Calculations on Al on Ge's site next to a vacancy of O in alpha-quartz GeO2 (space group P3121) (charge 0, spin 1/2, about C1 symmetry, nucleus: O with 2 Ge at 1.73 to 1.77 Å, 1.77 Å from the atom with the most spin) with DFT-HSE06 yield an a_iso(¹⁷O) of -104 MHz, an A_dip(¹⁷O) (A∥ = A_iso + 2A_dip) of -12.4 MHz, a ¹⁷O quadrupolar coupling constant CQ of -7.99 MHz, a ηQ of 0.46, a site spin magnetisation (Voronoi-cell integration) of 0.082 electrons and a s-projected spin magnetization within the atom's PAW sphere of 0.012 electrons.
Calculations on C on O's site next to Zr on Hf's site in monoclinic HfO2 (space group P21/c) (charge +1, spin 1/2, on the O site with 3 Hf at a mean 2.08 Å, about C1 symmetry, nucleus: O with 1 C at 1.45 Å, 2 Hf at 2.21 Å and 1 Zr at 2.22 Å, 1.45 Å from the atom with the most spin) with DFT-HSE06 yield an a_iso(¹⁷O) of -11.2 MHz, an A_dip(¹⁷O) (A∥ = A_iso + 2A_dip) of -12.0 MHz, a ¹⁷O quadrupolar coupling constant CQ of -7.22 MHz, a ηQ of 0.42, a site spin magnetisation (Voronoi-cell integration) of 0.074 electrons and a s-projected spin magnetization within the atom's PAW sphere of 0.001 electrons.
Calculations on a vanadium-on-titanium substitution in tetragonal SrTiO3 (space group No. 140) (charge -1, spin 1, about C1 symmetry, nucleus: O with 1 Ti at 1.84 Å, 1 V at 2.03 Å and 2 Sr at 2.67 to 2.69 Å, 2.03 Å from the atom with the most spin) with DD-PBE0 on HSE06 geometries (remark: some of the distortion may be the host's own) yield an a_iso(¹⁷O) of 4.03 MHz, an A_dip(¹⁷O) (A∥ = A_iso + 2A_dip) of 0.30 MHz, a ¹⁷O quadrupolar coupling constant CQ of -0.89 MHz and a site spin magnetisation (Voronoi-cell integration) of 0.023 electrons.
Calculations on a complex of a silver-on-zinc substitution and an indium-on-zinc substitution in wurtzite ZnO (space group No. 186) (charge +1, spin 1/2, about C1 symmetry, nucleus: O with 4 Zn at 1.97 to 2.01 Å, 3.06 Å from the atom with the most spin) with PBEsol on HSE06 geometries yield an a_iso(¹⁷O) of -10.7 MHz, an A_dip(¹⁷O) (A∥ = A_iso + 2A_dip) of -2.35 MHz, a ¹⁷O quadrupolar coupling constant CQ of 0.69 MHz and a site spin magnetisation (Voronoi-cell integration) of 0.016 electrons.
With DFT-HSE06, we obtain for a complex of an aluminum-on-hafnium substitution and a nitrogen-on-oxygen substitution in ordered Hf0.5Zr0.5O2 (space group No. 7) (polar orthorhombic phase, Hf and Zr in alternate (001) planes, charge +3, spin 1/2, on the O site with 2 Hf and 1 Zr at a mean 2.11 Å, about C1 symmetry, nucleus: O with 1 N at 1.32 Å, 1 Hf at 2.16 Å and 1 Zr at 2.54 Å, 1.32 Å from the atom with the most spin) an a_iso(¹⁷O) of -23.8 MHz, an A_dip(¹⁷O) (A∥ = A_iso + 2A_dip) of -41.1 MHz, a ¹⁷O quadrupolar coupling constant CQ of -11.6 MHz, a ηQ of 0.32, a site spin magnetisation (Voronoi-cell integration) of 0.225 electrons and a s-projected spin magnetization within the atom's PAW sphere of 0.004 electrons.
With PBEsol on HSE06 geometries, we obtain for Mn on Ti's site in rutile TiO2 (space group P42/mnm) (charge -1, spin 2, about D2h symmetry, nucleus: O with 3 Ti at 1.95 Å, 4.55 Å from the atom with the most spin, mean of 2 alike) an a_iso(¹⁷O) of -0.21 MHz, an A_dip(¹⁷O) (A∥ = A_iso + 2A_dip) of -0.23 MHz, a ¹⁷O quadrupolar coupling constant CQ of 0.79 MHz and a site spin magnetisation (Voronoi-cell integration) of 0.005 electrons.
Calculations on a technetium-on-silicon substitution in alpha-quartz SiO2 (space group No. 154) (charge 0, spin 1/2, about C2 symmetry, nucleus: O with 2 Si at 1.62 Å, 3.5 Å from the atom with the most spin, mean of 2 alike) with DD-PBE0 on HSE06 geometries (remark: the ground state is unsure) yield an a_iso(¹⁷O) of -0.44 MHz, an A_dip(¹⁷O) (A∥ = A_iso + 2A_dip) of -0.28 MHz, a ¹⁷O quadrupolar coupling constant CQ of -5.48 MHz and a site spin magnetisation (Voronoi-cell integration) of 0.000 electrons.
With PBEsol on HSE06 geometries, we obtain for C on O's site next to Ge on Zr's site in monoclinic ZrO2 (space group P21/c) (charge +1, spin 1/2, on the O site with 4 Zr at a mean 2.21 Å, about C1 symmetry, nucleus: O with 3 Zr at 2.01 to 2.16 Å, 3.11 Å from the atom with the most spin) (remark: this charge is never the stable one) an a_iso(¹⁷O) of -2.82 MHz, an A_dip(¹⁷O) (A∥ = A_iso + 2A_dip) of -2.45 MHz and a site spin magnetisation (Voronoi-cell integration) of 0.019 electrons.